{"formula": "SrVAlS4", "sg": "P4/nbm, tetragonal", "xc": "r2SCAN meta-GGA", "shear modulus (Hill average) [GPa]": 19.12, "Young's modulus (Hill average) [GPa]": 49.05, "elastic constant C11 [GPa]": 59.93, "elastic constant C12 [GPa]": 20.86, "elastic constant C13 [GPa]": 18.97, "elastic constant C33 [GPa]": 111.8}
{"formula": "Nb4Pd5", "sg": "I4/mmm, tetragonal", "case": "neutral niobium vacancy defect, 27-atom supercell, Nb-rich conditions", "xc": "r2SCAN meta-GGA", "defect formation energy [eV]": 2.11}
{"formula": "BaNiCu2", "sg": "R-3m", "case": "(11-20) surface, 8.3 Å film", "xc": "HSE06 hybrid DFT", "remark": "doubtful", "work function [eV]": 2.72}
{"formula": "CuO2F2", "sg": "C2/m", "case": "Sn substituting for Cu, 25% Sn", "xc": "TASK", "net spin moment of the cell [μB]": 9, "largest spin moment on one atom [μB]": 0.840}